First-principles data

Calculations on a pair of neutral Ar and Cd atoms in vacuum (lowest electronic state found, relative to the separate atoms) with scalar-relativistic CCSD(T) (remark: not checked against measurements) yield a V(r = 1.4 Å) of 29.58 eV, a V(r = 1.5 Å) of 20.65 eV, a V(r = 1.6 Å) of 14.49 eV, a V(r = 1.8 Å) of 7.312 eV, a V(r = 2 Å) of 3.837 eV and a V(r = 2.2 Å) of 2.089 eV.
Calculations on the reaction [C2H3O2]* + MoO2Br2 → Br* + [C2H3O2]MoO2Br at a full inhibitor layer of acetic acid (bound by AcOH + NH2* → C2H3O2* + NH3; 4.3 per nm²) on amorphous Si3N4, surface groups: 4.3 NH2/nm² + 4.3 NH/nm² (1.16 nm² cell, gas at 10 Pa) with transition-state theory on HSE06-D3(BJ)//r²SCAN+rVV10 (remark: not checked against measurements; from a constrained structure, not a true saddle; its edge-sharing tetrahedra may be unusually reactive; one patch of a glass that a learned potential made; the separated products may be too high; the slab has a lower form; with estimated vibrations) yield a log10 of the site-normalized net reaction rate in s⁻¹ at 250 °C, with competing channels neglected of -13.5, a log10 of the site-normalized net reaction rate in s⁻¹ at 400 °C, with competing channels neglected of -10.6 and a log10 of the site-normalized net reaction rate in s⁻¹ at 550 °C, with competing channels neglected of -8.8.
Calculations on gaseous InMe3(thf) (name: trimethyl(tetrahydrofuran)indium) with binary-encounter-Bethe (BEB) theory on Hartree-Fock orbitals with an ωB97M-V threshold (remark: not checked against measurements) yield a peak electron-impact TICS of 24.6 Å² and an energy of the electron-impact ionisation cross-section maximum of 76 eV.
Calculations on the aqueous cleavage of the P-O bond of PO(OH)2-OSi(OH)3 (a cluster model of phosphosilicate glass) by F⁻ (3 further explicit waters, etchant at 1 mol/L, associative path) with LC-ωPBE-D3(BJ)/SMD//B3LYP-D4 (remark: this method missed its lab check) yield a ΔG of the reactant complex vs. separated reactants (25 °C) of -28.9 kJ mol⁻¹, a Gibbs free energy of the first transition state (P-F bond formation and H transfer) relative to the separated reactants at 25 °C of 80.2 kJ mol⁻¹, a ΔG(INT) vs. separated reactants (adduct, 25 °C) of 65.4 kJ mol⁻¹, a Gibbs energy of the P–O cleavage/H-transfer transition state TS2 at 25 °C relative to the reactants at infinite separation of 87.5 kJ mol⁻¹ and a relative free energy of the product complex (PC) at 25 °C, with the sum of the isolated reactants set to zero of -26.3 kJ mol⁻¹.
With DFT-LDA, we obtain for TiO2:Al,F (rutile, 1 Al_Ti + 1 F_O in 8 f.u.) (lowest arrangement found, (001) film at +2% biaxial strain, space group Cm, the ideal rutile cell's axes a ≤ b) (remark: not checked against measurements; undoped rutile TiO2 comes out much too soft; includes local shifts around the defects) an avg. Ti polar shift ∥ a of 0.015 angstrom, an average b-axis polar displacement of titanium atoms of 0.015 angstrom and an average polar shift of Ti in the c direction of 0.055 angstrom.
Calculations on wurtzite AlN with La on 8.33% of the cation sites, with the dopants filling whole columns along c (stress-free, Al44La4N48 cell) with HSE06 hybrid DFT (remark: not checked against measurements) yield an a lattice parameter of 3.170 angstrom and a c lattice parameter of 5.094 angstrom.
Calculations on initially clean Cu(110) after adsorption of 2.8 N atoms per nm² (0.72 nm² cell) with r²SCAN+rVV10 (remark: from a provisional projection) yield a mean ICOHP per N-Cu bond, added N with 4 Cu neighbors of -3.25 eV and a mean ICOBI per N–Cu bond, added N with 4 Cu neighbours of 0.40.
Calculations on a surface Ru atom (bonded to H and 9 Ru; level with the adsorbate-free surface's top heavy atom) beside intact adsorbed SiH3(NiPr2) on adsorbate-free Ru(0001) (coverage 0.99 per nm²) with PBEsol ΔSCF on r²SCAN+rVV10 geometries (remark: its lab check passed, but had no case like this; at best metastable, as a reacted form is lower) yield a Ru 3d5/2 BE (vs. EF, one-point calibration to experiment) of 279.70 eV and a ΔBE(Ru 3d5/2) vs. the substrate peak of -0.29 eV.
With RPBE//rev-vdW-DF2, we obtain for CH3OH adsorbed on Si-terminated C54-TiSi2(111) (remark: the same calculation in rev-vdW-DF2 missed its lab check) an adsorption energy (negative values indicate binding) of 0.09 eV and an energy of formation from CH4(g), H2O(g) and H2(g) of 1.38 eV.
With LAK on r²SCAN geometries, we obtain for Hf-substituted R3m InGaZnO4 (In-site fraction 6.25%, dopant density 7.7×10²⁰ cm⁻³) (crystal with Ga and Zn in separate layers, periodic array of neutral dopants, at the undoped r2SCAN lattice, site symmetry 3m, no spin-orbit coupling) (remark: not checked against measurements; another form is close in energy, and other methods may prefer it) a mean energy of the Hf d level in the conduction band relative to the VBM of 5.21 eV, an energy above the valence band edge of the bottom of the conduction-band Hf d level of 4.89 eV, a top of the Hf d states in the conduction band, measured from the valence band maximum of 5.69 eV, a Hf d-level occupancy (level in the CB) of 0.0 % and a Hf contribution to the Hf d-derived level in the conduction band of 42 %.
Calculations on the etch reaction MgCl2(s) + iPrOH(g) → MgCl(OiPr)(g) + HCl(g) of bulk MgCl2 (R-3m) with r²SCAN+rVV10 yield a total reaction energy per atom removed of 3.55 eV.
Calculations on CCl4 adsorbed on hydroxylated α-Al2O3(0001) with 15.3 × 10¹⁴ bridging OH per cm² (coverage 0.73 per nm², intact) with RPBE-D3//r²SCAN+rVV10 (remark: not checked against measurements) yield an E_ads (negative for stable adsorption) of -0.42 eV.
With scalar-relativistic CCSD(T), we obtain for a pair of neutral La and Lu atoms in vacuum (lowest electronic state found, head-on collision, by centre-of-mass energy) (remark: not checked against measurements) a r_min at 1000 eV of 0.746 angstrom.
Calculations on an O atom (bonded to 1 In and 2 Ga; 3.58 Å from the defect) at interstitial H (charge +1; as a hydroxyl; nearest metals In at 2.6 Å, Zn at 2.6 Å, Ga at 2.7 Å, In at 2.8 Å and Zn at 2.8 Å) in amorphous InGaZnO4 of low density (5.24 g/cm³) with HSE06 on r²SCAN geometries (remark: such values missed their lab check; a learned potential made the glass) yield an oxygen-17 quadrupolar coupling C_Q of 4.60 MHz.
With r²SCAN+rVV10, we obtain for aniline adsorbed on F-terminated amorphous HfO2 (6.7 F nm⁻²) (1.19 nm² cell) (remark: includes a rearrangement of the surface; one patch of a glass that a learned potential made; the slab has a lower form) a d_min(N_molecule–Hf_surface) of 2.37 angstrom, a d_min(H_molecule–F_surface) of 1.97 angstrom, a largest relative N–C bond length change (elongation) in the adsorbed molecule of 4 % and a net Bader charge of the adsorbed molecule of 0.12 e.
Calculations on the MoSi2(10-11) surface reaction MoOCl* → MoCl* + O* (hexagonal crystal structure, Si-terminated slab) with RPBE//rev-vdW-DF2 yield an activation energy from the adsorbed reactant of 0.09 eV.
Calculations on the gas-phase reaction Zr(SiMe3)(NMe2)3 → Zr(NMe2)3 + SiMe3 with ωB97M-V//PBE0-D3(BJ) (remark: not checked against measurements) yield a reaction enthalpy for bond cleavage at 298 K of 270.6 kJ mol⁻¹, a reaction free energy at 298 K and 1 bar of 215 kJ mol⁻¹, a reaction free energy at 500 K and 1 bar of 175 kJ mol⁻¹ and a reaction free energy at 700 K and 1 bar of 136 kJ mol⁻¹.
With optB88-vdW//r²SCAN+rVV10, we obtain for the reaction Ru(EtCp)* + H2 → RuH* + EtCpH on O-Ru(EtCp)* on amorphous TiO2 (4.1 OH nm⁻²) formed from Ru(EtCp)2 and O-H* by EtCpH elimination (1.46 nm² cell) (remark: not checked against measurements; a lower path may exist; includes a rearrangement of the surface; one patch of a glass that a learned potential made; the adsorbed molecule has a nearly broken bond; the saddle may be that of another motion) a reaction barrier from the adsorbed state of 3.99 eV.
Calculations on an O vacancy near the interface of SiO2 deposited on the polar faces of GaN (0.7 Å into the amorphous SiO2 from interface 1, the Ga face, (0001), of GaN against SiO2, at a site bonded to 2 Ga + 1 Si, Fermi level at the VBM of GaN, against O2 molecules) with r2SCAN meta-GGA (remark: one site in one model; not checked against measurements) yield an E_form(q = +2) of 2.42 eV, an E_form(q = +1) of 3.80 eV, an E_form(q = 0) of 4.78 eV and an E_form(q = -1) of 7.43 eV.
With r²SCAN on r²SCAN+rVV10 geometries, we obtain for a surface Ni atom (bonded to H, 6 Al and 4 Ni, and to Si of the adsorbate; level with the adsorbate-free surface's top heavy atom; one of 2 alike) beside intact adsorbed SiH4 on clean (110) surface of NiAl (coverage 1.08 per nm²) (remark: partly dissociated, with a bond stretched by over 18%) a ground-state Bader charge of Ni of -1.35 e and a final-state partial charge on Ni from Bader analysis, including the charge of the core hole of -0.58 e.
Calculations on a pair of neutral Co and Cu atoms in vacuum (lowest electronic state found, spin-unrestricted) with scalar-relativistic Hartree-Fock (remark: unlike r2SCAN's) yield a difference between the numbers of majority- and minority-spin electrons at 1.6 Å of 4, a difference between the numbers of majority- and minority-spin electrons at 1.8 Å of 4 and a difference between the numbers of majority- and minority-spin electrons at 2 Å of 4.
With DFT (PBEsol), we obtain for 1L-Ga2Se3 (α-In2Se3 type) (at -4% biaxial strain, uniform polarization reversal at fixed lattice) (remark: not checked against measurements; the gap closes away from the polar form, so it's sensitive to the k-mesh) a switching barrier of 44.50 meV per 5-atom cell.
Calculations on a free-standing (001) slab of monoclinic (P21/c) HfO2 with 6 cation layers (2×1 cell, bare, doped with 2 Al for Hf and 1 O vacancy per 53 Å² cell, dopants in the middle layers) with one-shot HSE06 on r²SCAN+rVV10 orbitals and geometries (remark: not checked against measurements) yield an E_sol(Al) w.r.t. α-Al₂O₃ and monoclinic HfO2 of 1.234 eV per Al.
Calculations on interstitial fluorine in amorphous indium gallium zinc oxide (In:Ga:Zn = 10:1:1) (at a site where it rests at charge -1 as a fluoride ion, with F bonded to In at 2.24 Å, Zn at 2.42 Å, In at 2.50 Å, In at 2.64 Å, Fermi level at the conduction band minimum, against ½F2) with HISS (remark: a learned potential made the glass; not checked against measurements; one site in one model) yield an E_form, charge state -1 of -3.86 eV.